First-principles data

formula; space group; system; theory; result
ordered In0.5Ga0.5Te; P3m1, trigonal; +1.2% biaxial strain parallel to (0001); r2SCAN+D3(BJ); (0001) out-of-plane strain -0.860 %
KInSTe; Cc; -; DFT (PBEsol); "lowest zone-centre optic mode frequency (negative when imaginary) 35.46 cm-1; mean high-frequency relative permittivity 5.580; long-wavelength refractive index n∞ averaged over polarisation directions 2.362"
wolframite-type indium vanadate; P2/c, monoclinic; +1.5% biaxial strain parallel to (001); PBEsol+DMFT; calculated energy band gap 2.45 eV
LaZn2AlGe; Imm2, orthorhombic; -; DFT (PBEsol); electron-phonon resistivity at 300 K 36.0 μΩ·cm